First-principles data

Q: What does rev-vdW-DF2 give for Ru(cyclo[C(CH2CH2)CHCHCHCH])(dmpd) adsorbed on Ru(10-11) (dmpd: 2,4-dimethylpentadienyl)?
A: The d$_{min}$(Ru_ads-Ru_surf) is 2.31 angstrom, the shortest adsorbate-to-substrate C–Ru bond distance is 2.13 angstrom, the shortest adsorbate-to-substrate H–Ru bond distance is 1.88 angstrom, the longest Ru–C bond in the adsorbed species is 2.12 angstrom, the longest C–H bond in the adsorbed species is 1.17 angstrom and the longest C-C bond length in the adsorbate is 1.53 angstrom.